Ba2CuTeO6 (I4/mmm, no. 139); r2SCAN+U; sizes of spin moments (with spin-orbit coupling, Cu) 0.72 μB